First-principles data

At the r2SCAN with semicore states level, an O atom (bonded to 3 In and 1 Ga at 1.80 to 2.38 Å) in amorphous InGaZnO$_4$ quenched at 3 K/ps (defect-free, quenched sample 3) (remark: such values missed their lab check; a learned potential made the glass) shows a NQCC C_Q for ¹⁷O of -3.24 MHz.
According to HSE06 ΔSCF on r2SCAN+rVV10 geometries, a Mg atom (bonded to 6 C, and to 2 O of the surface) of intact adsorbed MgCp2 on amorphous HfO$_2$ with 6.7 OH groups/nm² (coverage 0.84 per nm²) (remark: its lab check passed, but had no case like this; one small patch, and a learned potential made the glass; partly dissociated, with a bond stretched by over 18%; its calibration, in a metal, may not carry over) has a Mg 2p3/2 BE (vs. E$_{vac}$ of the adsorbate-free surface, one-point calibration to experiment) of 54.71 eV.
At the transition-state theory on HSE06-D3(BJ)//r2SCAN+rVV10 level, the reaction [C4H9O3P]H* + Hf(NMe2)4 → [C4H9O3P]Hf(NMe2)3* + HNMe2 (Hf(NMe2)4 = tetrakis(dimethylamido)hafnium) at a full inhibitor layer of butylphosphonic acid (bound by BuPO3H2 + OH* → PC4H10O3* + H2O; 3.4 per nm²) on amorphous SiO2 with 4.1 OH per nm² (1.45 nm² cell, gas at 10 Pa) (remark: not checked against measurements; a chelated product may be lower; from a constrained structure, not a true saddle; one patch of a glass that a learned potential made; the slab has a lower form; the top may be a constrained point on the way into the layer; with estimated vibrations) shows a log10 of the reverse rate constant in s⁻¹ at 250 °C of -5.3.
At the harmonic transition-state theory on r2SCAN+rVV10//rev-vdW-DF2 level, the reaction Ru(CH2CHCHCH2)(PhEt)* + O* → Ru(CH2CHCCH2)(PhEt)* + OH* on Ru(10-15) (PhEt: ethylbenzene) (remark: the same calculation in rev-vdW-DF2 missed its lab check on barriers) shows a log10 of the forward rate constant in s⁻¹ at 200 °C, per site at unit coverages of -10.2, a log10 of the forward rate constant in s⁻¹ at 300 °C, per site at unit coverages of -6.3, a log10 of the forward rate constant in s⁻¹ at 400 °C, per site at unit coverages of -3.5 and a 300 °C reverse rate constant per site at unit coverages, log10(k/s⁻¹) of -15.9.
At the TASK level, a regular Si-Si bond with added 2 H near the interface of nitrided SiO2 on Si(001) (1.2 Å into the Si from interface 1) (remark: one site in one model; one charge is only metastable; the same calculation in HSE06 missed its lab check) shows a (+2/0) charge transition level above the Si VBM of -0.58 eV and a (+1/0) charge transition level above the Si VBM of -1.51 eV.